Compound	Case	Functional	Remark	¹⁷O quadrupolar coupling constant C_Q [MHz]
underdense amorphous InGaZnO4 of density 4.75 g/cm³	O atom (bonded to 1 In, 1 Ga and 1 Zn at 1.82 to 2.11 Å), no defects, quench #2	r2SCAN with semicore states	such values missed their lab check; a learned potential made the glass	5.55